First-principles data

r2SCAN+rVV10 gives K2PbHgBr6 (R3) an avg. Bader charge (K) of 0.86 e, an avg. Bader charge (Pb) of 1.19 e, an avg. Bader charge (Hg) of 0.79 e and an avg. Bader charge (Br) of -0.62 e.